DFT results

TaRhP in Pnma, (001) surface, 7.1 Å film by vdW-DF2 => WF 4.56 eV
YbAu₂Si₂ (1 0 0) surface in I4/mmm, tetragonal, 10.6 Å thick film by GGA-PBEsol => WF 4.44 eV